First-principles data

crystal  space group  case  method  softest optical mode frequency at q = 0 (negative if unstable) [cm^-1]
Ba2LaVO6  C2/m  -  SevenNet-0 (machine-learned potential)  33.44
ordered HgS0.25Se0.75  P3m1  using the Cd4SSe3 cell parameters  r²SCAN  15.14